ZnCd3S2Te2 (No. 156) by AK13 -> electron band mass 0.26 m₀
Pd2GdSi2 (No. 139) by CHGNet 0.3.0 (machine-learned potential) -> average volume per atom 17.5 Å3/atom